First-principles data

optB88-vdW gives a (11-20)-oriented hexagonal intermetallic LaPtPdIn surface (P-6m2) (thickness t = 9.2 Å) (remark: doubtful: it includes the strain energy of another functional's geometry) a surface energy of 1.19 J/m^2.